Computed values

Formula & Space group & System & Theory & Result \\
\hline
Cu3FeS4 & I-42m & (001) surface, ending in half a plane of Cu over 2 S & DFT (r2SCAN) & magnetic moment within the atomic spheres of the uppermost Fe atoms 3.10 μB \\
BaSrSn & #62 & (100)-oriented surface, Ba termination above Sr, from the bulk band edges & DFT (r2SCAN) & electron affinity χ 1.66 eV \\